Simulation summary

Within HSE06, a (110) film of MgInSnBi (about 7 Å thick (on the ordered crystal's own axes), with Cd for the outermost In) (remark: doubtful: this k-mesh is coarse for a metal) is found to have a work function of 4.2 eV.

the (11-20) rhombohedral Bi2CdK4 surface [#166] (9.1 Å slab) was studied in r²SCAN, where its surface energy equals 0.3 J/m².